DFT results

[DFT-r2SCAN] Al3BP2As2 (R3m, rhombohedral), neutral boron vacancy defect (v_B), 32-atom host supercell, chemical potentials taken from the elemental phases (remark: doubtful): formation enthalpy = 1.0 eV
[optB86b-vdW] HfZrTiPd4As4 (P1, triclinic), neutral native zirconium interstitial (Zr_i), 33-atom host supercell, chemical potentials taken from the elemental phases (remark: doubtful: it includes the strain energy of another functional's geometry): formation enthalpy = -1.7 eV
[DFT-HSE06] Cd3Hg3S5Te (Cm), neutral S vacancy (site 1 of 3), 36-atom cell, from the pure elements (remark: doubtful: it includes the strain energy of another functional's geometry): formation enthalpy = 1.7 eV
[DFT-PBEsol] Pd2AgCu5 (I4/mmm, tetragonal), neutral silver vacancy defect (v_Ag), 32-atom host supercell, chemical potentials taken from the elemental phases: formation enthalpy = 1.2 eV
[DFT-r2SCAN] Pb4Sn2Se3Te3 (P1, triclinic), neutral lead vacancy defect (v_Pb) (site 4 of 4), 24-atom host supercell, chemical potentials taken from the elemental phases: formation enthalpy = 1.5 eV
[MACE-MPA-0 (machine-learned potential)] BeZnTe2 (Cm, monoclinic), neutral tellurium vacancy defect (v_Te) (site 3 of 4), 32-atom host supercell, chemical potentials taken from the elemental phases: formation enthalpy = 3.0 eV
[DFT-HSE06] HfZrW2C4 (C2/m), neutral Hf vacancy, 32-atom cell, from the pure elements (remark: doubtful: it includes the strain energy of another functional's geometry): formation enthalpy = 4.5 eV
[DFT-PBEsol] La3CoAl3Sn2 (P31m, trigonal), neutral tin antisite on the aluminum site (Sn_Al), 27-atom host supercell, chemical potentials taken from the elemental phases: formation enthalpy = -0.2 eV
[SevenNet-0 (machine-learned potential)] Ti3GaC (Cmmm), neutral C vacancy, 30-atom cell, from the pure elements: formation enthalpy = 2.0 eV
[DFT-PBEsol] Mg2Zn3SSe4 (R3m, rhombohedral), neutral selenium vacancy defect (v_Se) (next to 4 Mg), 40-atom host supercell, chemical potentials taken from the elemental phases: formation enthalpy = 3.6 eV
[DFT-HSE06] Ag5CuSn2 (Fmm2, orthorhombic), neutral copper vacancy defect (v_Cu), 32-atom host supercell, chemical potentials taken from the elemental phases (remark: doubtful: it includes the strain energy of another functional's geometry): formation enthalpy = 0.4 eV
[PET-OMat-S (machine-learned potential)] InAl5N5As (P3m1, trigonal), neutral nitrogen vacancy defect (v_N) (site 2 of 5), 36-atom host supercell, chemical potentials taken from the elemental phases: formation enthalpy = 5.0 eV
[MS1] LaYInGa (P4mm, tetragonal), neutral indium antisite on the lanthanum site (In_La), 32-atom host supercell, chemical potentials taken from the elemental phases (remark: doubtful: it includes the strain energy of another functional's geometry): formation enthalpy = 0.5 eV
[SevenNet-l3i5 (machine-learned potential)] Sn3Si2 (Cm), neutral Sn vacancy (site 5 of 6), 30-atom cell, Si-rich: formation enthalpy = 0.7 eV
[PET-MAD-S 1.6 (machine-learned potential)] Sc5PtNi4 (P4/mmm, tetragonal), neutral scandium vacancy defect (v_Sc) (site 3 of 3), 40-atom host supercell, chemical potentials taken from the elemental phases: formation enthalpy = 2.8 eV
[HSE06+D3(BJ)] ZrSn3S7Se (P1, triclinic), neutral sulfur vacancy defect (v_S) (site 6 of 7), 24-atom host supercell, chemical potentials taken from the elemental phases (remark: doubtful: it includes the strain energy of another functional's geometry): formation enthalpy = 2.1 eV
[DFT-r2SCAN] BaCaAu2 (Fm-3m, cubic), neutral calcium antisite on the gold site (Ca_Au), 32-atom host supercell, chemical potentials taken from the elemental phases: formation enthalpy = 1.8 eV
[MACE-MPA-0 (machine-learned potential)] MgHf4Zr5 (P4/mmm, tetragonal), neutral hafnium vacancy defect (v_Hf) (site 2 of 2), 40-atom host supercell, chemical potentials taken from the elemental phases: formation enthalpy = 2.2 eV
[PET-OMat-S (machine-learned potential)] MnNiCu2 (P4/mmm, tetragonal), neutral interstitial hydrogen (H_i), 32-atom host supercell, chemical potentials taken from the elemental phases: formation enthalpy = 0.2 eV
[DFT-r2SCAN] Ga5AlSb6 (Pm, monoclinic), neutral aluminum antisite on the gallium site (Al_Ga) (site 4 of 5), 24-atom host supercell, chemical potentials taken from the elemental phases: formation enthalpy = -0.1 eV
[DFT-PBEsol] Ca4InSb (P4/mmm, tetragonal), neutral antimony antisite on the calcium site (Sb_Ca), 24-atom host supercell, chemical potentials taken from the elemental phases: formation enthalpy = 0.4 eV
[SevenNet-l3i5 (machine-learned potential)] Sr2AgAuO4 (C2/m, monoclinic), neutral interstitial fluorine (F_i), 24-atom host supercell, chemical potentials taken from the elemental phases: formation enthalpy = -1.7 eV
[PET-OMat-S (machine-learned potential)] Nb2RhCo2 (P4/mbm, tetragonal), neutral cobalt vacancy defect (v_Co), 30-atom host supercell, chemical potentials taken from the elemental phases: formation enthalpy = 0.4 eV
[N12] LaZnAsN (P63mc, hexagonal), neutral nitrogen antisite on the arsenic site (N_As), 32-atom host supercell, chemical potentials taken from the elemental phases (remark: doubtful: it includes the strain energy of another functional's geometry): formation enthalpy = 1.8 eV